formula & space group & system & theory & result \\
\hline
Pt3Pd5Si8 & Pm, #6 & +2.4% shear strain between [001] and [010] & DFT-r2SCAN & avg. NN distance rNN 2.427 Å; d_min(Si–first shell) 2.414 Å; first-shell Si bond distance (max.) 2.873 Å \\
SnSi2 & Imma, #74 & +4.5% shear strain between [100] and [001] & DFT-PBE & avg. NN distance rNN 2.452 Å; d_min(Sn–first shell) 2.618 Å; first-shell Sn bond distance (max.) 2.819 Å \\
HfSi2C3 & P3m1, #156 & on the lattice of TiSi2C3 & DFT-PBEsol & avg. NN distance rNN 1.881 Å; average distance from the Hf site to its 4 nearest neighbors 2.059 Å \\
ZrTiV2O8 & C222, #21 & -1.5% uniaxial strain along [100], other dimensions held & DFT-PBEsol & avg. NN distance rNN 1.904 Å; d_min(V–first shell) 1.896 Å; first-shell V bond distance (max.) 1.928 Å \\
ZrTaSe4 & P-3m1, #164 & on the lattice of ZrPtSe4 & PBE+D3(BJ) & avg. NN distance rNN 2.649 Å; average distance from the Ta site to its 6 nearest neighbors 2.631 Å \\
MgScLuGe2 & Cmmm, #65 & on the lattice of MgCeLuGe2 & DFT-PBEsol & avg. NN distance rNN 2.749 Å; average distance from the Sc site to its 15 nearest neighbors 3.338 Å \\
MnCoAl2 & P4/mmm & +2.4% biaxial strain in the (110) plane, other dimensions held & DFT-PBEsol & avg. NN distance rNN 2.522 Å; d_min(Al–first shell) 2.522 Å; first-shell Al bond distance (max.) 2.522 Å \\
ZrCo2Sn & Fm-3m, #225 & on the lattice of TiCo2Sn & DFT-PBEsol & avg. NN distance rNN 2.600 Å; average distance from the Zr site to its 8 nearest neighbors 2.600 Å \\
GaAlN2 & P3m1, #156 & -3% biaxial strain in the (0001) plane, other dimensions held & DFT-PBE & avg. NN distance rNN 1.888 Å; d_min(Ga–first shell) 1.907 Å; first-shell Ga bond distance (max.) 1.955 Å \\
AlN & - & on the lattice of GaN & DFT (LDA) & avg. NN distance rNN 1.926 Å; average distance from the Al site to its 4 nearest neighbors 1.931 Å \\
W2MoReS8 & P-6m2, #187 & +1.5% shear strain between [1-100] and [11-20] & r²SCAN+D3(BJ) & avg. NN distance rNN 2.395 Å; d_min(Mo–first shell) 2.397 Å; first-shell Mo bond distance (max.) 2.409 Å \\
CdHgZnS3 & P3m1, #156 & +2% biaxial strain in the (0001) plane, other dimensions held & DFT-PBE & avg. NN distance rNN 2.494 Å; d_min(Zn–first shell) 2.362 Å; first-shell Zn bond distance (max.) 2.501 Å \\
LaScO3 & P63/mmc, #194 & +3% uniaxial strain along [0001], other dimensions held & DFT-PBEsol & avg. NN distance rNN 2.150 Å; d_min(Sc–first shell) 2.058 Å; first-shell Sc bond distance (max.) 2.157 Å \\
Ge2STe & Cm & +2% biaxial strain in the (001) plane, other dimensions held & DFT-r2SCAN & avg. NN distance rNN 2.586 Å; d_min(Te–first shell) 2.795 Å; first-shell Te bond distance (max.) 3.415 Å \\
PbVN2F2 & Pm & on the lattice of HfVN2F2 & DFT-PBEsol & avg. NN distance rNN 1.942 Å; average distance from the Pb site to its 6 nearest neighbors 2.290 Å \\
GeSi2C2Sn & Imm2, #44 & +1.5% biaxial strain in the (010) plane, other dimensions held & DFT-r2SCAN & avg. NN distance rNN 2.063 Å; d_min(Sn–first shell) 2.429 Å; first-shell Sn bond distance (max.) 2.429 Å \\
Ga3AlN4 & Pm, #6 & -3% biaxial strain in the (001) plane, other dimensions held & DFT-PBEsol & avg. NN distance rNN 1.881 Å; d_min(Ga–first shell) 1.898 Å; first-shell Ga bond distance (max.) 1.923 Å \\
PbMg3Se2Te2 & Cm, #8 & on the lattice of PbCd3Se2Te2 & DFT-PBEsol & avg. NN distance rNN 2.694 Å; average distance from the Mg site to its 4 nearest neighbors 2.731 Å \\
LaIr3GeSi & P6/mmm, #191 & -4.5% biaxial strain in the (0001) plane, other dimensions held & DFT-PBEsol & avg. NN distance rNN 2.518 Å; d_min(La–first shell) 3.089 Å; first-shell La bond distance (max.) 3.752 Å \\
Sn3S2Se & Immm & on the lattice of Pb3S2Se & DFT-PBEsol & avg. NN distance rNN 2.953 Å; average distance from the Sn site to its 6 nearest neighbors 2.986 Å \\
Sn3Ge5Se7Te & Pm, #6 & +3.6% shear strain between [100] and [010] & rev-vdW-DF2 & avg. NN distance rNN 2.647 Å; d_min(Se–first shell) 2.556 Å; first-shell Se bond distance (max.) 2.825 Å \\
GaSBr & - & two-dimensional (2D) nanosheet & DFT (LDA) & avg. NN distance rNN 2.426 Å; thickness t measured between outermost atomic centres 5.510 Å; lattice constant a 3.487 Å; cell length b 4.943 Å; average distance from the Ga site to its 6 nearest neighbors 2.461 Å \\
Ge3Si5 & Amm2, #38 & on the lattice of Pb3Si5 & DFT-PBEsol & avg. NN distance rNN 2.532 Å; d_avg (Ge site to first-shell neighbours) 2.615 Å \\
ScGaO3 & R32, #155 & +2.4% biaxial strain in the (0001) plane, other dimensions held & DFT-PBE & avg. NN distance rNN 2.049 Å; d_min(O–first shell) 2.025 Å; first-shell O bond distance (max.) 2.253 Å \\